At the RPBE//rev-vdW-DF2 level, the reaction Ir(hfac)(CO)2* → Ir(CO)2* + hfac* on Ir(211) precovered with 7.7 NH per nm² (1.82 nm² cell, hfac: hexafluoroacetylacetonate) (remark: an adsorbed state may be short-lived; it may split as it lands; the barrier may be far too high, as the path may not begin at the reactant's lowest pose; DFT didn't follow the whole path; the reactant is unbound in this method, so this means little) shows an activation energy from the adsorbed reactant of 0.30 eV. At the r2SCAN+rVV10//rev-vdW-DF2 level, the reaction Mo(C6H6)2* → Mo(C6H6)* + C6H6* on Si-terminated tetragonal MoSi2(112) precovered with 1.2 C6H6 per nm² (supercell area of 1.65 nm²) (remark: the same calculation in rev-vdW-DF2 missed its lab check on clean surfaces' barriers; an adsorbed state may be short-lived; the path may rise further; only an estimate, as no saddle converged) shows an activation energy from the adsorbed reactant of 0.01 eV. According to RPBE//rev-vdW-DF2, Zn(C₂H₅)₂* to Zn(C₂H₅)* + C₂H₅* conversion on an acac-precovered Mo(110) surface (2.3 acac per nm²) (1.75 nm² cell, acac: acetylacetonate) (remark: it may split as it lands; the layer has a lower arrangement that the search missed; the reactant is unbound in this method, so this means little) has an activation energy from the adsorbed reactant of 0.07 eV. At the rev-vdW-DF2 level, the reaction CH3CH* → CH3* + CH* on Rh(100) (remark: this method missed its lab check) shows an activation energy from the adsorbed reactant of 0.94 eV. According to optB88-vdW//rev-vdW-DF2, CNH₂* → CNH* + H*, Al/Cu-terminated η2-CuAl(001), axes b < c < a (remark: the same calculation in rev-vdW-DF2 missed its lab check) has an activation energy from the adsorbed reactant of 1.27 eV. According to rev-vdW-DF2, the reaction (CH3)2NNH2* → N(CH3)2* + NH2* on Ru(0001) precovered with 2.9 tmm per nm² (1.02 nm² cell, tmm: trimethylenemethane) (remark: this method missed its lab check on clean surfaces' barriers) has an activation energy from the adsorbed reactant of 0.52 eV and a coverage-induced shift of the transition-state energy from its clean-surface value, both relative to the gas phase of 1.44 eV. At the r2SCAN+rVV10//rev-vdW-DF2 level, the reaction TiCp2* → Ti(Cp)* + (Cp)* on Si-terminated C49-TiSi2(021) (axes a < c < b) (remark: the same calculation in rev-vdW-DF2 missed its lab check; the surface itself rearranges) shows an activation energy from the adsorbed reactant of 0.77 eV. At the rev-vdW-DF2 level, the reaction SiCl* → Cl* + Si* on Ru/Si-terminated CsCl-type RuSi(110) precovered with 14.4 Si per nm² (supercell area of 0.97 nm²) (remark: this method missed its lab check on clean surfaces' barriers; the surface itself rearranges; an adsorbed state may be short-lived; the barrier may be too high, as the path starts above the reactants' lowest state; the saddle has no imaginary mode on a rigid slab) shows an activation energy from the adsorbed reactant of 1.07 eV and a reverse barrier referenced to the products adsorbed separately of 1.05 eV. According to RPBE//rev-vdW-DF2, the reaction AlH3(N(CH3)3)* → AlH3* + N(CH3)3* on Al/Ni-terminated NiAl(110) precovered with 1.2 iPr-amd per nm² (1.64 nm² cell, iPr-amd: N,N'-diisopropylacetamidinate) (remark: only an estimate, as no saddle converged) has an activation energy from the adsorbed reactant of 0.60 eV and a saddle-point energy with respect to the gaseous reactant of 0.30 eV. At the optB88-vdW//rev-vdW-DF2 level, Hf(NH₃)F₂* → HfF₂* + NH₃* on Hf/N-terminated HfN(100) (remark: the same calculation in rev-vdW-DF2 missed its lab check) shows an activation energy from the adsorbed reactant of 0.91 eV. At the rev-vdW-DF2 level, SiClI₃(a) → SiI₃(a) + Cl(a) on the Si-terminated (110) face of Mo₅Si₃ (remark: this method missed its lab check) shows an activation energy from the adsorbed reactant of 0.57 eV and a saddle-point energy with respect to the gaseous reactant of -1.95 eV. According to optB88-vdW//rev-vdW-DF2, the dissociation of adsorbed CH₃N(CH₃)CH₂CH into adsorbed CH₃N(CH₃)CHCH and H on the Co/Si-terminated CoSi₂(110) surface (remark: the same calculation in rev-vdW-DF2 missed its lab check) has an activation energy from the adsorbed reactant of 0.88 eV.